Task: estimate the r2SCAN+rVV10 result for a vacuum-separated Hf0.5Zr0.5O2 (010) slab containing 2 cation planes and constructed from the non-centrosymmetric orthorhombic structure (space group Pca2_1) (polar axis c, Hf and Zr in alternate planes, bare) (remark: not checked against measurements; it may have no barrier to the lower form; only metastable).
Answer: surface energy (mean of both faces) 2.04 J/m² and energy above the lowest structure found for this film 354 meV per cation

Q: What does PBEsol on r2SCAN+rVV10 geometries give for a free-standing (110) film of 4 cation layers cut from α-PbO2-type (Pbcn) GeO2 (indexed on a 4.3 × 5.3 × 4.8 Å cell, with 2 HF taken up on each face per 33 Å² cell) (remark: not checked against measurements)?
A: The surface energy (mean of both faces, relative to the crystal and free HF at 0 K) is -0.66 J/m², the energy relative to the bulk rutile (P42/mnm) phase and free HF at 0 K is -69.2 meV per cation, the energy of the crystal that it was cut from relative to the bulk rutile (P42/mnm) phase is 98.0 meV per cation and the energy change from the bare film (per HF taken up, negative if favorable) is -1.990 eV.

Task: estimate the LDA on r2SCAN+rVV10 geometries result for a t-ZrO2 (110) slab in vacuum (P42/nmc, 6 cation layers) (indexed on a 3.6 × 3.6 × 5.2 Å cell, with 2 × (O added as a peroxide) on each face per 26 Å² cell) (remark: not checked against measurements; it may have no barrier to the lower form; only metastable).
Answer: surface energy (mean of both faces, relative to the crystal and free O2 at 0 K) 1.52 J/m², energy relative to the bulk monoclinic (P21/c) phase and free O2 at 0 K 473.0 meV per cation and magnitude of the difference between its faces' vacuum levels 0.01 eV

Q: What does PBEsol on r2SCAN+rVV10 geometries give for an antipolar Pbca HfO2 (100) slab in vacuum (6 cation layers) (indexed on a 10.0 × 5.2 × 5.0 Å cell, at -1.5% biaxial strain, bare) (remark: not checked against measurements; it may have no barrier to the lower form; only metastable)?
A: The surface energy (mean of both faces, relative to the equally strained crystal) is 2.06 J/m², the energy relative to the bulk monoclinic (P21/c) phase without strain is 611.3 meV per cation and the magnitude of the difference between its faces' vacuum levels is 0.36 eV.

Q: What does PBEsol on r2SCAN+rVV10 geometries give for a freestanding (100)-oriented rutile TiO2 (P42/mnm) film 6 cation layers thick (2×2 cell, with 5 HF taken up on each face per 54 Å² cell) (remark: not checked against measurements)?
A: The surface energy (mean of both faces, relative to the crystal and free HF at 0 K) is -0.94 J/m² and the energy change from the bare film (per HF taken up, negative if favorable) is -1.183 eV.